## NiZn₃Zr₂, (101̄0)-oriented film, about 9 Å thick (on the ordered crystal's own axes), with Li for the outermost Zn
HSE06 results
net spin moment: 0.41 μB per atom

## ErCrO₃ (erbium chromite) (Pnma, #62), (100) face, 5.5 Å film
PBEsol results
net spin moment: 1.09 μB per atom